{"formula": "amorphous indium gallium zinc oxide with an atomic ratio of In:Ga:Zn = 4:2:3", "case": "Zn atom (bonded to 5 O at 1.97 to 2.26 Å), quenched structure 4, no defects", "xc": "HSE06 on r²SCAN geometries", "remark": "such values missed their lab check; a learned potential made the glass", "⁶⁷Zn quadrupolar coupling constant C_Q [MHz]": 14.0}
{"formula": "amorphous Ga-Zn-O with Ga:Zn = 1:1", "case": "Zn atom (bonded to 4 O at 1.85 to 2.04 Å), quenched structure 1, no defects", "xc": "r2SCAN", "remark": "such values missed their lab check; a learned potential made the glass", "⁶⁷Zn quadrupolar coupling constant C_Q [MHz]": -20.3, "asymmetry ηQ of the quadrupole coupling tensor": 0.41}